Simulation summary

r2SCAN+rVV10 predicts that cubic PdAu3N (palladium gold nitride) in Pm-3m has a density of states within about 0.2 eV of the Fermi energy of 0.139 states/eV per atom.
DFT (PBEsol) gives Ga5PSb4 in R3m (on the lattice of In5PSb4) a density of states within about 0.2 eV of the Fermi energy of 0.084 states/eV per atom.
optB88-vdW predicts that tetragonal V-Nb compound VNb2 in I4/mmm (on the lattice of VMo2) has a density of states within about 0.2 eV of the Fermi energy of 1.407 states/eV per atom and an average vF of 4.314 10⁵ m/s.
DFT (PBEsol) predicts that orthorhombic Sr-Al compound Sr2Al3 in Fdd2 has a density of states within about 0.2 eV of the Fermi energy of 0.599 states/eV per atom, a G_VRH of 23.19 GPa, a Young's modulus (Voigt–Reuss–Hill average) of 58.27 GPa, a Poisson's ratio from the Hill-averaged bulk and shear moduli of 0.256, a longitudinal sound speed in the polycrystalline material of 4.743 km/s and an isotropic aggregate VS of 2.715 km/s.